Q: What does DFT (r2SCAN) give for Cu3AsTe4 [I-42m] (on the lattice of Cu3SbTe4)?
A: The average nearest-neighbor distance is 2.606 Å and the avg. NN distance at the As site (4 neighbors) is 2.737 Å.

Q: What does MN15-L give for Na2LiMnH6 (sodium lithium manganese hydride) [P-3m1]?
A: The magnetic moment is 0.40 μB/atom.

Q: What does DFT (r2SCAN) give for BaZrAs2 (barium zirconium arsenide) [P6_3/mmc] (+1% equibiaxial strain in (10-10))?
A: The lattice parameter c is 14.96 Å, the mass per unit volume is 5.792 g/cm3, the average nearest-neighbor distance is 2.902 Å, the minimum first-shell distance around As is 2.783 Å, the maximum distance from As to its first-shell neighbors is 2.800 Å and the (10-10) out-of-plane strain is -0.813 %.

Q: What does SevenNet-l3i5 (machine-learned potential) give for intermetallic RuCu4Ni [Amm2] (remark: without LO-TO splitting)?
A: The highest phonon wavenumber at q = 0 (without LO–TO splitting) is 244 cm⁻¹.

Q: What does TASK give for D022 GaMn3 [I4/mmm] (remark: not the ground state)?
A: The density of states within about 0.2 eV of the Fermi energy is 0.546 states/eV per atom, the Fermi velocity averaged over the Fermi surface is 3.976 10⁵ m/s, the spin polarization near E_F is -48.39 % and the highest spin magnetic moment among all atomic sites is 3.426 μB.
In experiments on it, the ordered moment is 3.29 μB (D0_22, for Mn, 2b site, total magnitude, tilted 21 deg from c-axis, neutron diffraction).

Q: What does WC give for Mn2Co3Si (manganese cobalt silicide) [P-3m1]?
A: The density of states within about 0.2 eV of the Fermi energy is 0.327 states/eV per atom, the spin polarization near E_F is 99.74 % and the highest spin magnetic moment among all atomic sites is 2.842 μB.

Task: estimate the DFT (r2SCAN) result for Ag8SiGe3S12 [P1].
Answer: a-axis lattice constant 6.676 Å, cell parameter along the b axis 6.697 Å, lattice parameter c 11.81 Å, mass per unit volume 4.701 g/cm3 and average nearest-neighbor distance 2.300 Å

Q: What does r2SCAN0 give for Hg3MgSe2Te2 [Cmm2]?
A: The calculated minimum direct energy gap is 1.471 eV and the optical transition energy (median) is 4.954 eV.